Calculated properties

According to r2SCAN, an O atom (bonded to 3 In and 1 Ga; 3.10 Å from the defect) at interstitial H (charge +1; as a hydroxyl; nearest metals In at 2.5 Å, In at 2.5 Å, In at 2.8 Å, In at 3.0 Å and In at 3.1 Å) in amorphous indium-gallium oxide (2:1 In:Ga) (remark: not checked against measurements; a learned potential made the glass; without the cell's charged background, about 0.2 eV higher per unit of positive charge; with the core hole its sign may differ) has an initial-state contribution to the O 1s binding energy shift from the average over O atoms in the defect-free film of 0.51 eV and a ΔEB(O 1s, initial state) with respect to the same site in the defect-free cell of 0.32 eV.
At the level of a collision-limit estimate on CCSD(T)//PBE0-D3(BJ), the gas-phase reaction Hf(NMe2)(OMe)3 → Hf(OMe)3 + NMe2 (remark: not checked against measurements) shows an upper limit of log10 k∞ (k∞ in s⁻¹) at 200 °C of -22.3, an upper limit of log10 k∞ (k∞ in s⁻¹) at 300 °C of -15.0 and an upper limit of log10 k∞ (k∞ in s⁻¹) at 400 °C of -9.9.